PBEsol predicts that TaNbV4 [F-43m] (remark: doubtful: the average over energy may be far from the value at the Fermi level itself, and can even change the other way) has a density of states within about 0.2 eV of the Fermi level of 1.509 states/eV per atom.